First-principles data

| compound | space group | system | method | remark | electronic DOS in a window of about ±0.4 eV centered on the Fermi energy [states/eV per atom] |
|---|---|---|---|---|---|
| 1T-HfTe2 | - | - | rev-vdW-DF2 | - | 0.302 |
| PdNb2S2Se4 | C2/m | - | optB88-vdW | - | 0.211 |
| Hf2TiNi4Ge4 | Immm | neutral titanium antisite on the nickel site, 33-atom cell | r²SCAN | - | 0.513 |
| NbRhNi8Al2 | P4/mmm | - | r²SCAN | - | 0.823 |
| Ti4AlCN2 | P63/mmc | lead dopant on an aluminum site, 25% Pb | M06-SX | - | 0.248 |
| Ba5SbP2 | Fmmm | - | HSE | - | 0.433 |
| Ca2Zn3In | Cm | silver dopant on an indium site, 1 in 4 | GGA-PBEsol | - | 0.508 |
| ordered Sn0.1875Ge0.0625Si0.75 | Cm | - | r2SCAN+SOC | doubtful: the average over energy may be far from the value at the Fermi level itself, and can even change the other way | 0.102 |
| Sc4Pt2PdAg | R-3m | neutral platinum antisite on the scandium site (14-fold site), 32-atom cell | GGA-PBEsol | - | 0.648 |
| A15 Nb3Ge | - | zinc dopant on a germanium site, 1 in 8 | HSE | doubtful: the cell isn't fully relaxed | 0.906 |
| ScHf4In5 | P4/mmm | - | vdW-DF-cx | - | 0.697 |
| NbVMo8Si6 | C2 | neutral silicon vacancy defect (next to 8 Mo and 2 Si), 32-atom cell | r²SCAN | - | 0.636 |
| Sr4PdZn3 | Pmm2 | neutral zinc vacancy defect (site 1 of 3), 32-atom cell | HSE | - | 0.580 |
| HfV2Ag2 | Cmcm | - | GGA-PBEsol | - | 0.828 |
| LaAu6 | C2/c | - | r2SCAN+SOC | - | 0.358 |
| MgAg6Bi | P-6m2 | neutral silver vacancy defect (site 2 of 2), 24-atom cell | r²SCAN | - | 0.321 |